- Mg2Zn2S3Se (P3m1, No. 156), under biaxial strain of +1.6% in the (10-10) plane: r²SCAN hole conductivity effective mass (directional harmonic mean) 0.622 m_e